DFT results

- gas-phase ion-pair formation e⁻ + TePh2 → TePh⁻ + Ph⁺ + e⁻: ωB97M-V//ωB97X-D3(BJ) (remark: not checked against measurements) thermochemical onset at 0 K 8.70 eV
- monoclinic HfO2, calcium–tungsten defect pair (Ca_Hf–W_Hf), charge -1, spin 1/2, about C1 symmetry, nucleus: W with 7 O at 1.90 to 2.22 Å, part of the defect and with the most spin: PBEsol on HSE06 geometries (remark: transition-metal guests' couplings missed their lab check; much of the isotropic part may be the PAW potential's error; the PAW potential made test molecules' isotropic parts too large; the orbital term is left out, and may be large; the isotropic part lacks core polarization) A_iso(¹⁸³W) -114 MHz
- Rh(CH2CHCH2)3 + PH3 → Rh(CH2CHCH2)2(PH2) + CH3CHCH2 TS (protolysis, gas phase), singlet path: ωB97X-D3(BJ) H-C distance (forming bond) 1.40 Å, Mayer bond order of the incipient H···C bond 0.46
- monoclinic (P21/c) ZrO2 with Zn on 3.12% of the cation sites and Mo on 3.12% of the cation sites, stress-free, one quasi-random Zr30ZnMoO64 cell: HSE06 on r2SCAN+rVV10 geometries (remark: not checked against measurements) highest occupied energy level vs. that of the polar Pca2_1 polymorph, aligned on the anions -0.02 eV, lowest unoccupied level relative to that of the polar Pca21 phase, aligned at the anions -0.09 eV